First-principles data

r2SCAN+rVV10 run on Fm-3m Pt(100) on I-42d CdSiAs2(110) (remark: this method failed a lab check: work of separation) finished: interface separation energy = 3.46 J m-2
r2SCAN+rVV10 run on PrMg2 (100) [Fd-3m] grown on strontium selenide (100) [Fm-3m] (remark: this method failed a lab check: work of separation) finished: interface separation energy = 0.882 J m-2
r²SCAN run on Mg3Ir/amorphous zirconia (remark: a learned potential made the glass; this method failed a lab check: effective work function on HfO₂) finished: EWF = 3.56 eV
LDA run on orthorhombic Be2Ni2OsPa (space group No. 65) finished: net spin moment = 0.00 μB/atom
r2SCAN+rVV10 run on tantalum nitride (100) [Fm-3m] grown on silicon nitride (10-10) [P31c] (remark: this method failed a lab check: work of separation) finished: interface separation energy = 2.75 J m-2
r²SCAN run on cubic Hf3N4Sc (space group No. 221) finished: formation energy = -2.01 eV atom⁻¹
r2SCAN+rVV10 with HSE06 band edges run on Fm-3m CaF2(110) on Fd-3m La2Hf2O7(110) finished: valence band step from the substrate to the film = -2.38 eV, conduction band step from the substrate to the film = 1.21 eV
r2SCAN+rVV10 run on cobalt (100) [Fm-3m] grown on copper (100) [Fm-3m], fit 2 finished: interface separation energy = 4.38 J m-2, minimum atom–atom distance between film and substrate = 2.53 Å, contact potential difference V_CPD = -0.143 eV
r2SCAN+rVV10 run on indium monoselenide (0001) [P63/mmc] grown on YCuS2 (001) [Pnma] finished: interface separation energy = 0.286 J m-2, minimum atom–atom distance between film and substrate = 2.45 Å, interface dipole potential = -0.353 eV
r²SCAN run on trigonal O9Ta2V4 (space group No. 165) finished: G = 68 GPa, Young's modulus E = 182 GPa
r2SCAN+rVV10 run on palladium (110) [Fm-3m] grown on Mo5Ge3 (110) [I4/mcm], fit 3 finished: interface separation energy = 4.15 J m-2, minimum atom–atom distance between film and substrate = 2.37 Å, contact potential difference V_CPD = -0.0913 eV
r2SCAN+rVV10 with HSE06 band edges run on calcium oxide (100) [Fm-3m] covered by iron (110) [Im-3m] (remark: this method failed a lab check: a barrier's change between two metals on one substrate) finished: n-type SBH = 1.90 eV, p-type SBH = 3.41 eV
r2SCAN+rVV10 with HSE06 band edges run on zirconia (101) [P42/nmc] covered by osmium (0001) [P63/mmc] (remark: this method failed a lab check: a barrier's change between two metals on one substrate) finished: n-type SBH = 2.07 eV, p-type SBH = 3.62 eV
r2SCAN+rVV10 with HSE06 band edges run on potassium bromide (100) [Fm-3m]/thallium hexachloroplatinate (100) [Fm-3m] finished: valence band step from the substrate to the film = 0.0842 eV, conduction band step from the substrate to the film = 3.04 eV
r²SCAN run on cubic Er2IrRu (space group No. 225), (111) facet finished: work function φ = 3.50 eV
r2SCAN+rVV10 run on copper(I) chloride (110) [F-43m] grown on bismuth germanate (110) [I-43d] finished: interface separation energy = 0.569 J m-2, minimum atom–atom distance between film and substrate = 1.82 Å, interface dipole potential = 0.155 eV
r²SCAN run on hexagonal niobium mononitride (space group No. 187) finished: formation energy = -1.33 eV atom⁻¹ [experimental value: NbN (phase not stated): formation enthalpy -56.2 kcal/mol (298 K)]
r2SCAN+rVV10 run on barium fluoride (111) [Fm-3m] grown on zirconium molybdate (20-1) [C2/c] finished: interface separation energy = 1.18 J m-2, minimum atom–atom distance between film and substrate = 2.05 Å, interface dipole potential = -2.34 eV
r2SCAN+rVV10 run on Fd-3m ZrW2(100) on P63mc GaN(11-20) finished: minimum atom–atom distance between film and substrate = 2.02 Å, interface dipole potential = -0.00466 eV
r2SCAN+rVV10 with HSE06 band edges run on Ia-3 Gd2O3(110) on Pnma Sb2S3(100) (remark: 4f levels left out) finished: valence band step from the substrate to the film = -1.52 eV, conduction band step from the substrate to the film = 2.09 eV
r2SCAN+rVV10 with HSE06 band edges run on Pnma Co2Si(001) on Fm-3m SrO(100) (remark: this method failed a lab check: a barrier's change between two metals on one substrate) finished: n-type SBH = 1.32 eV, p-type SBH = 3.45 eV
r2SCAN+rVV10 run on Ti2AlN (0001) [P63/mmc] grown on germanium (111) [Fd-3m] finished: minimum atom–atom distance between film and substrate = 2.55 Å, interface dipole potential = -0.000340 eV
r2SCAN+rVV10 run on Ti6O (0001) [P-31c] grown on aluminum antimonide (111)A [F-43m], fit 2 (remark: this method failed a lab check: work of separation) finished: interface separation energy = 2.76 J m-2
HSE06+SOC run on junction between AlxGa1−xAs (x = 0.0625) and InxAl1−xP (x = 0.125) grown on GaAs(001) finished: conduction band step from the first layer to the second layer = -0.240 eV, valence band step from the second layer to the first layer = 0.815 eV, theoretical bandgap of the first layer = 1.37 eV, theoretical bandgap of the second layer = 1.95 eV